antifluorite Li2S(110) slab, 4.0 Å thick film; RPBE; ionization potential: 4.9 eV
AgPS3 (C2/m), (110) surface, 17.0 Å film; PBE+D3; ionization potential: 5.7 eV
ordered Hf0.5Ti0.5O2(001) slab (P2/c), 10.1 Å thick film; HSEsol; ionization potential: 7.1 eV
GaS, As-for-S substitution in a sheet, doped with 12.5% arsenic, biaxially strained in-plane by +1.2%; GGA-PBE; ionization potential: 5.8 eV
InN(10-10) slab, 12.3 Å thick film; r²SCAN; ionization potential: 5.2 eV
BiSb3Se3Te3 (Cm), sheet, 2 layers; PBE+D3(BJ) (remark: doubtful); ionization potential: 5.2 eV
LaB6(111) slab (Pm-3m), 4.8 Å thick film; r²SCAN+rVV10; ionization potential: 4.2 eV
tetradymite-type Sb2SeTe2 (R-3m), sheet, 2 layers; rSCAN; ionization potential: 4.9 eV
YN, film, in (001) orientation,, approximately 15 Å thick, with La on the outermost Y sites; GGA-PBEsol; ionization potential: 2.0 eV
ordered In0.25Ga0.75Se (P21/m), freestanding sheet, number of layers: 1; HSE06@PBE (remark: doubtful); ionization potential: 6.2 eV
Ga3AlPAs3(010) slab (Cm), 6.0 Å thick film; HSE06@PBE; ionization potential: 5.6 eV
Si(110) slab, slab thickness 5.8 Å, H-passivated; rev-vdW-DF2; ionization potential: 4.9 eV
wurtzite AlAs(11-20) slab (P63mc), 4.0 Å thick film; GGA-PBEsol; ionization potential: 5.8 eV [observed: AlAs (F-43m): ionisation energy 6 eV]
ordered InSe0.5S0.5 (Cm), freestanding sheet, number of layers: 1; PBE+D3 (remark: doubtful); ionization potential: 5.9 eV
ordered AlP0.5Sb0.5(11-20) slab (P3m1), 12.3 Å thick film; GGA-PBEsol; ionization potential: 4.8 eV
TaAs(110) slab (I41md), 6.1 Å thick film; r²SCAN; ionization potential: 4.1 eV
Cs2Se3(100) slab (Cmc21), 4.1 Å thick film; PBE0@PBE; ionization potential: 5.5 eV
beta-Ge3N4(0001) slab (P63/m), 4.6 Å thick film; TPSS; ionization potential: 6.1 eV
2H-Ge(0001) slab, slab thickness 13.2 Å, H-passivated; GGA-PBEsol; ionization potential: 4.2 eV
ordered In0.5Ga0.5Se (Cm), freestanding sheet, number of layers: 1; PBE0@PBE (remark: doubtful); ionization potential: 6.7 eV
trirutile MgTa2O6(001) slab, 18.4 Å thick film; PBE0@PBE; ionization potential: 9.1 eV
Ge2N2O(110) slab (Imm2), 11.8 Å thick film; r²SCAN+rVV10; ionization potential: 7.1 eV
TlBi (F-43m), (110) surface, 4.8 Å film; r²SCAN+SOC; ionization potential: 4.1 eV
NaBeAs(11-20) slab (P63/mmc), 5.7 Å thick film; GGA-PBEsol; ionization potential: 4.5 eV